Compound; Case; Theory; Remark; Result
CH3C(CH)C(CH2)CH3* + O* -> CH3C(C)C(CH2)CH3* + OH* on Ru (10-15); -; harmonic transition-state theory on RPBE//rev-vdW-DF2; -; "log₁₀(k_1/s⁻¹), forward step, per site with θ = 1 for each adsorbed reactant, T = 200 °C 2.9; log₁₀(k_1/s⁻¹), forward step, per site with θ = 1 for each adsorbed reactant, T = 300 °C 4.7; log₁₀(k_1/s⁻¹), forward step, per site with θ = 1 for each adsorbed reactant, T = 400 °C 5.9; log10 of the reverse rate coefficient in s⁻¹ per surface site at 300 °C, for unit coverages of the reacting species 1.5"
the reaction HF* + O* → OH* + F* on Mo(110); -; harmonic transition-state theory on RPBE//rev-vdW-DF2; -; "log₁₀(k_1/s⁻¹), forward step, per site with θ = 1 for each adsorbed reactant, T = 200 °C 11.2; log₁₀(k_1/s⁻¹), forward step, per site with θ = 1 for each adsorbed reactant, T = 300 °C 11.3; log₁₀(k_1/s⁻¹), forward step, per site with θ = 1 for each adsorbed reactant, T = 400 °C 11.3; log10 of the reverse rate coefficient in s⁻¹ per surface site at 300 °C, for unit coverages of the reacting species 9.9"
the reaction CO2* → CO* + O* on Rh(111) precovered with 6.0 CO per nm²; 1.01 nm² cell; harmonic transition-state theory on optB88-vdW//rev-vdW-DF2; the same calculation in rev-vdW-DF2 missed its lab check on clean surfaces' barriers; "log10 of the rate constant of the forward reaction in s⁻¹ at 200 °C 2.4; log10 of the rate constant of the forward reaction in s⁻¹ at 300 °C 3.9; log10 of the rate constant of the forward reaction in s⁻¹ at 400 °C 5.0; log10 of the reverse rate coefficient in s⁻¹ per surface site at 300 °C, for unit coverages of the reacting species 2.8; log10 of the reactive sticking coefficient at 300 °C, neglecting site blocking by the layer -7.2"
step in which adsorbed AlCl2 and adsorbed CoCl2 react to give adsorbed AlCl3 and adsorbed CoCl on Al/Co-terminated CoAl(110); -; harmonic transition-state theory on rev-vdW-DF2; "this method missed its lab check on barriers; the program warned about an electronic state; only an estimate, as no saddle converged"; "log₁₀(k_1/s⁻¹), forward step, per site with θ = 1 for each adsorbed reactant, T = 200 °C 11.1; log₁₀(k_1/s⁻¹), forward step, per site with θ = 1 for each adsorbed reactant, T = 300 °C 11.4; log₁₀(k_1/s⁻¹), forward step, per site with θ = 1 for each adsorbed reactant, T = 400 °C 11.6; log10 of the reverse rate coefficient in s⁻¹ per surface site at 300 °C, for unit coverages of the reacting species 9.7"
*AlH2Cl → *AlHCl + *H over Ir(111); -; harmonic transition-state theory on RPBE//rev-vdW-DF2; a bond is so stretched that an adsorbate may be little more than its pieces; "log10 of the rate constant of the forward reaction in s⁻¹ at 200 °C 12.0; log10 of the rate constant of the forward reaction in s⁻¹ at 300 °C 12.2; log10 of the rate constant of the forward reaction in s⁻¹ at 400 °C 12.4; log10 of the reverse rate coefficient in s⁻¹ per surface site at 300 °C, for unit coverages of the reacting species 12.5"
the reaction MoOCl4* + SiI3* → MoOCl3* + SiClI3* on Si-terminated tetragonal MoSi2(112); -; harmonic transition-state theory on RPBE//rev-vdW-DF2; "the surface itself rearranges; a much lower path may exist"; "log₁₀(k_1/s⁻¹), forward step, per site with θ = 1 for each adsorbed reactant, T = 200 °C -6.1; log₁₀(k_1/s⁻¹), forward step, per site with θ = 1 for each adsorbed reactant, T = 300 °C -2.9; log₁₀(k_1/s⁻¹), forward step, per site with θ = 1 for each adsorbed reactant, T = 400 °C -0.6"
the reaction Ti(N(CH3)2)3(Cp)* → Ti(N(CH3)2)2(Cp)* + N(CH3)2* on Si-terminated C49-TiSi2(021) (axes a < c < b); -; harmonic transition-state theory on rev-vdW-DF2; this method missed its lab check on barriers; "log10 of the rate constant of the forward reaction in s⁻¹ at 200 °C 3.8; log10 of the rate constant of the forward reaction in s⁻¹ at 300 °C 5.0; log10 of the rate constant of the forward reaction in s⁻¹ at 400 °C 5.8; log10 of the reverse rate coefficient in s⁻¹ per surface site at 300 °C, for unit coverages of the reacting species -7.0; common logarithm of the reaction probability per molecule striking the surface from the gas at 300 °C -5.8"
the reaction Rh(CH2CHCH2)(CO)2* → Rh(CH2CHCH)(CO)2* + H* on Al/Rh-terminated RhAl(110); -; harmonic transition-state theory on rev-vdW-DF2; this method missed its lab check on barriers; "log10 of the rate constant of the forward reaction in s⁻¹ at 200 °C 3.2; log10 of the rate constant of the forward reaction in s⁻¹ at 300 °C 4.9; log10 of the rate constant of the forward reaction in s⁻¹ at 400 °C 6.2; log10 of the reverse rate coefficient in s⁻¹ per surface site at 300 °C, for unit coverages of the reacting species 4.0; common logarithm of the reaction probability per molecule striking the surface from the gas at 300 °C 0.0"
elementary step AlH(CH3)2Br* + TiBr3* → Al(CH3)2Br* + TiHBr3* on the Al-terminated (110) surface of γ-TiAl; -; harmonic transition-state theory on RPBE//rev-vdW-DF2; "a bond is so stretched that an adsorbate may be little more than its pieces; may include the slab's own magnetism; close to its periodic image, so may depend on the cell's size; the barrier may be far too high, as the path may not begin at the reactant's lowest pose; only an estimate, as no saddle converged"; "log₁₀(k_1/s⁻¹), forward step, per site with θ = 1 for each adsorbed reactant, T = 200 °C 4.4; log₁₀(k_1/s⁻¹), forward step, per site with θ = 1 for each adsorbed reactant, T = 300 °C 5.8; log₁₀(k_1/s⁻¹), forward step, per site with θ = 1 for each adsorbed reactant, T = 400 °C 6.8"
*CH2OH → *HCHO + *H over Ni(111); -; harmonic transition-state theory on rev-vdW-DF2; this method missed its lab check on barriers; "log10 of the rate constant of the forward reaction in s⁻¹ at 200 °C 8.0; log10 of the rate constant of the forward reaction in s⁻¹ at 300 °C 9.0; log10 of the rate constant of the forward reaction in s⁻¹ at 400 °C 9.6; log10 of the reverse rate coefficient in s⁻¹ per surface site at 300 °C, for unit coverages of the reacting species 4.9"
*SiH2 → *SiH + *H over Co(0001); -; harmonic transition-state theory on RPBE//rev-vdW-DF2; no saddle was found on the path; "log10 of the rate constant of the forward reaction in s⁻¹ at 200 °C 10.1; log10 of the rate constant of the forward reaction in s⁻¹ at 300 °C 10.8; log10 of the rate constant of the forward reaction in s⁻¹ at 400 °C 11.3; log10 of the reverse rate coefficient in s⁻¹ per surface site at 300 °C, for unit coverages of the reacting species 9.2"
CH3NCH2(ads) → CH3NCH(ads) + H(ads) on TiSi(210) (Si termination, b < c < a setting); -; harmonic transition-state theory on rev-vdW-DF2; this method missed its lab check on barriers; "log10 of the rate constant of the forward reaction in s⁻¹ at 200 °C 6.5; log10 of the rate constant of the forward reaction in s⁻¹ at 300 °C 7.7; log10 of the rate constant of the forward reaction in s⁻¹ at 400 °C 8.5; log10 of the reverse rate coefficient in s⁻¹ per surface site at 300 °C, for unit coverages of the reacting species 8.8; common logarithm of the reaction probability per molecule striking the surface from the gas at 300 °C 0.0"
conversion of Mo(NH2)Cl* and H* to Mo(NH2)* and HCl* on the mixed Mo–N termination of β-Mo2N(001); -; harmonic transition-state theory on rev-vdW-DF2; "this method missed its lab check on barriers; the program warned about an electronic state; the saddle is only one stage's, and another may be higher; DFT didn't follow the whole path"; "log₁₀(k_1/s⁻¹), forward step, per site with θ = 1 for each adsorbed reactant, T = 200 °C -17.8; log₁₀(k_1/s⁻¹), forward step, per site with θ = 1 for each adsorbed reactant, T = 300 °C -12.3; log₁₀(k_1/s⁻¹), forward step, per site with θ = 1 for each adsorbed reactant, T = 400 °C -8.4"
SiF2N(CH3)2* → N(CH3)2* + SiF2* on Si-terminated Mo3Si(110); -; harmonic transition-state theory on RPBE//rev-vdW-DF2; -; "log10 of the rate constant of the forward reaction in s⁻¹ at 200 °C 5.0; log10 of the rate constant of the forward reaction in s⁻¹ at 300 °C 6.5; log10 of the rate constant of the forward reaction in s⁻¹ at 400 °C 7.6; log10 of the reverse rate coefficient in s⁻¹ per surface site at 300 °C, for unit coverages of the reacting species 10.8"